First-principles data

When GaInNi2 (Pmm2) (spin-orbit: if heavy) is calculated with phonons alone in r2SCAN, at 300 K, the phonon-limited resistivity at 300 K in r2SCAN, with any correction for spin-orbit coupling is 7.90 μΩ cm and the mean free path of electrons at 300 K in r2SCAN, with any correction for spin-orbit coupling is 18.8 nm.